Computed values

When the (Te_Si–In_Si) defect complex in diamond cubic Si (charge +1, atom: In with 3 Si at 2.49 Å and 1 Te at 2.85 Å, part of the defect) is calculated with HSE06 ΔSCF on r²SCAN geometries (remark: such values missed their lab check, which had only other elements; one k-point can split like atoms by about 0.3 eV), the ΔE_B(In 3d) relative to In_Si (q = -1) is 1.18 eV.
When the second intermediate in the aqueous cleavage of the W-O bond of WO2(OH)-OWO2OH (a cluster model of WO3) by HF2⁻ with NH4⁺ (3 further explicit waters, etchant at 1 mol/L, its parts already together, a path on which the metal first binds the new group; at this point: with the bond whole and a new group other than water on the metal) is calculated with B3LYP-D4/C-PCM, the d(W–O) for the bond to the leaving group is 1.937 Å.
We ran optB88-vdW//rev-vdW-DF2 on the dissociation of SiI2OCH(CH2N(CH3)2)(CH3)* into SiIOCH(CH2N(CH3)2)(CH3)* and I* on Ni/Si-terminated NiSi(111) (remark: not checked against measurements) and found that its energy change of the surface reaction, each species adsorbed on its own is -0.35 eV.
We ran dielectric-dependent range-separated hybrid r²SCAN on interstitial nitrogen within the layer of free-standing single-layer 2H-MoSe2 (remark: the same atoms are lower as another defect; such values missed their lab check) and found that its (+1/0) donor level above the valence band is 0.54 eV, its (+1/0) donor level below the conduction band is 1.90 eV, its ε(+1/0) vs. vacuum is -5.45 eV, its (0/−1) acceptor level above the valence band is 2.30 eV, its (0/−1) acceptor level below the conduction band is 0.14 eV and its ε(0/-1) vs. vacuum is -3.69 eV.
We ran optB88-vdW//rev-vdW-DF2 on the reaction MoO2Br2* + Si* → MoO2Br* + SiBr* on Si-terminated tetragonal MoSi2(112) precovered with 12.1 O per nm² (slab cell with a surface area of 1.24 nm²) (remark: the same calculation in rev-vdW-DF2 missed its lab check on clean surfaces' barriers; the layer has a lower arrangement that the search missed; the barrier may be too high, as the path starts above the reactants' lowest state; the saddle has no imaginary mode on a rigid slab; the surface itself rearranges; the layer rearranges into a higher form than its reference, and a lower one may exist; may include a further rebuilding of the surface; the clean surface was searched harder than the layer; it binds differently on the clean surface) and found that its coverage-induced shift of the transition-state energy from its clean-surface value, both relative to the gas phase is 4.63 eV.
We ran HSE06 on r²SCAN geometries on an In atom (with a share of the trapped electrons; neighbours O at 2.14, 2.18 and 2.28 Å; nearest metal Zn at 2.88 Å; 1.65 Å from the defect) at an O vacancy (charge 0; the missing O was bonded to 1 In and 3 Zn; nearest metals In at 1.7 Å, Zn at 2.0 Å, Zn at 2.3 Å, Zn at 2.5 Å and Zn at 3.4 Å) in amorphous In-Ga-Zn oxide (In:Ga:Zn = 3:1:2) (remark: such values missed their lab check, which had only other elements; a learned potential made the glass; it may ionize in a larger cell) and found that its ¹¹⁵In C_Q is 314 MHz and its quadrupole asymmetry parameter η is 0.64.
We ran r²SCAN+rVV10 with PBEsol's Born charges and ε∞ on B1 MgO with 4 substitutional Ca on the Mg sublattice per 16-formula-unit supercell (single SQS cell clamped at its stress-free shape and volume, P1 space group, pseudocubic setting with a ≤ b ≤ c, one domain, T = 0 K) (remark: this method missed its lab check; r2SCAN+rVV10 misses the rise in permittivity seen in real (Be,Mg)O films) and found that its mean zero-frequency dielectric permittivity ε(0) is 14.3, its static ε_r (E ∥ a) is 13.2, its total (electronic + ionic) dielectric constant along b is 14.2 and its static ε_r along c is 15.6.
We ran PBE0-D3(BJ) on gaseous Ca(OH)2 and found that its distance from the central Ca to the ligand O atom is 2.023 Å, its intrinsic atomic orbital charge on the central Ca is 1.91 e and its Bader partial charge on the Ca centre is 1.65 e.
We ran GGA-PBEsol on ZrO2 in the polar orthorhombic Pca2_1 structure with Ga replacing 6.25% and Sc replacing 6.25% of the cations, charge-balanced by vacancies on 3.12% of the O sites (0 GPa, Zr28Ga2Sc2O62 quasirandom supercell, single configuration, single domain, 1-axis on the long axis, 3-axis on the polarization vector as defined from cubic fluorite) (remark: not checked against measurements; the polar phase is strongly distorted; functionals disagree widely) and found that its piezoelectric modulus e33 is -2.19 C/m2.
When restructured a-Al2O3 with F after adsorption of 3.6 HF molecules per nm² (1.11 nm² slab cell) is calculated with rev-vdW-DF2//r²SCAN+rVV10 (remark: a rebuilt layer, which a real surface needn't reach; one patch of a glass that a learned potential made), the change in vacuum level on surface modification, aligned to the potential in the slab interior is -0.15 eV.
We ran r²SCAN+rVV10 on the reaction O-HfCl3* + glycol → O-HfCl2(OCH2CH2OH)* + HCl (co-reactant's ligand exchange; following O-H* + HfCl4 → O-HfCl3* + HCl; the grafted Hf is bonded to one O and one OH of the surface) on α-cristobalite SiO2(101) with 4.9 single silanols per nm² (1.63 nm² cell) and found that its d(Hf-O) of the new bond, product is 1.96 Å.
We ran HSE06 on r²SCAN geometries on an O atom (bonded to 2 In and 1 Ga; to 2 In, 1 Ga and 1 Zn without the defect; 2.84 Å from the defect) at an O vacancy holding one H (charge +1; as H on metal; the missing O was bonded to 1 In and 2 Ga; nearest metals Ga at 1.8 Å, In at 2.3 Å, Ga at 2.7 Å, In at 3.6 Å and In at 3.6 Å) in amorphous 4:1:1 indium-gallium-zinc oxide (remark: such values missed their lab check; a learned potential made the glass) and found that its ¹⁷O quadrupole coupling constant (C_Q) is 4.50 MHz.
We ran r²SCAN (VASP) on substitutional Se on the Sb site at the (111) intrinsic stacking fault in AlSb in F-43m, no. 216 (+1 charge state, referenced to the corresponding bulk site on the energetically favored side of the polar fault) (remark: not checked against measurements; uncertain by about 0.005 eV from the potential step across the fault) and found that its relative defect energy ΔE at a hexagonal (h) site 0.5 Å from the fault mid-plane towards the anion-polar face is 0.005 eV, its site energy at 3.1 Å from the fault center toward the cation face (hexagonal stacking) is 0.004 eV, its relative energy of the site in a cubic-stacked layer 4.0 Å from the fault centre towards the anion-terminated face is 0.007 eV and its relative energy of the site in a cubic-stacked layer 11.2 Å from the fault centre towards the anion-terminated face is 0.006 eV.
When the etch step *OH + *OH → *O + H2O(g) (H2O forming from OH and a neighbouring OH; once the site has reacted with 2 HF) on bare anatase TiO2(101) (1.16 nm² cell) is calculated with RPBE//r²SCAN+rVV10 (remark: not checked against measurements; a better way to the gas may need less; the initial surface may have a lower form), the E_a,overall (largest rise from any state to a later one, incl. desorption) is 0.70 eV.
When an In atom (neighbours O at 2.04, 2.06, 2.10, 2.25 and 2.41 Å; nearest metal Ga at 3.29 Å) in amorphous phase of InGaZnO4 (270 K/ps quench) (defect-free, melt-quenched sample 6) is calculated with HSE06 ΔSCF on r²SCAN geometries (remark: not checked against measurements; a learned potential made the glass), the In 3d core-level binding energy shift relative to the In average in the defect-free film is 0.00 eV.
We ran r²SCAN+rVV10 on single Mg atom on suspended single-layer InSe with one V_Se in the top face (remark: this method missed its lab check; a lower state that displaces an atom of the sheet isn't counted) and found that its adsorption energy at the most stable site, relative to the isolated atom (positive = bound) is 1.41 eV, its ΔE at the most stable site vs. bulk Mg is 0.41 eV and its ΔE_min (ref. adatom on pristine sheet) is -1.18 eV.
We ran ωB97M-V//ωB97X-D3(BJ) on gaseous InMe3(thf) (name: trimethyl(tetrahydrofuran)indium) (remark: not checked against measurements) and found that its vertical ionization potential is 8.45 eV and its adiabatic ionization energy is 7.30 eV.
When a gas-phase ligand-exchange intermediate (reactants RhF6 + Al(CH3)3, products Rh(CH3)F5 + Al(CH3)2F) (quartet, whose only reacting bonds are the old Rh-F and the new Al-F) is calculated with PBE0-D3(BJ)//ωB97X-D3(BJ) (remark: not checked against measurements), the relative enthalpy at 298 K (vs. separated reactants) is -348.8 kJ mol⁻¹.
When monoclinic (P21/c) ZrO2 with Al on 6.25% of the cation sites, Gd on 6.25% of the cation sites and compensating vacancies on 3.12% of the O sites (stress-free, one quasi-random Zr28Al2Gd2O62 cell) is calculated with HSE06 on r²SCAN+rVV10 geometries (remark: not checked against measurements; a more distorted form of the stress-free polar phase is lower), the energy referenced to the polar Pca21 structure is -56.2 meV per formula unit.
We ran ωB97M-V/SMD//B3LYP-D4 on the fourth intermediate in the aqueous cleavage of the Si-N bond of Si(NH2)F2-N(SiH3)2 (a cluster model of silicon nitride) by H3PO4 (3 further explicit waters, etchant at 1 mol/L, associative path; at this point: adduct) and found that its Wiberg index of the scissile Si–N bond to the leaving group is 0.47, its IAO charge on the central Si atom is 1.87 e and its IAO partial charge of the leaving nitrogen atom is -1.10 e.
When tetragonal SnP (after r2SCAN structural relaxation) is calculated with r²SCAN+SOC, the G/A (ballistic) across (001) is 0.219 ×10¹⁵ S/m², the G/A (ballistic) across (100) is 0.775 ×10¹⁵ S/m², the G/A (ballistic) across (110) is 0.671 ×10¹⁵ S/m², the G/A (ballistic) across (101) is 0.660 ×10¹⁵ S/m² and the G/A (ballistic) across (111) is 0.626 ×10¹⁵ S/m².
When a 6-atom Mo cluster on Mo(110) (lowest flat-lying form) is calculated with r²SCAN+rVV10, the shortest Mo-Mo distance in the cluster is 2.49 Å, the shortest distance to a surface Mo atom is 2.47 Å, the Bader net charge on the supported cluster (positive = electron-deficient) is -0.57 e, the m_s of the cluster (Hirshfeld, net) is 0.0 μB and the energy to detach the cluster from the support with its shape held frozen (positive if bound) is 21.17 eV.
When the H⁻ + AlH(NCO)⁺ ion-pair channel of gas-phase AlH2(NCO) under electron impact is calculated with CCSD(T)//ωB97X-D3(BJ) (remark: not checked against measurements), the thermochemical threshold E_th(0 K) is 10.17 eV.
We ran LAK on r²SCAN+rVV10 geometries on 2H-WS2 (P63/mmc) with a substitutional As_S density of 5.7×10²⁰ cm⁻³ (1.56% of the S sublattice) (layered bulk, neutral dopants in a periodic supercell, undoped r2SCAN+rVV10 lattice parameters, without SOC) (remark: not checked against measurements) and found that its free holes per dopant is 1.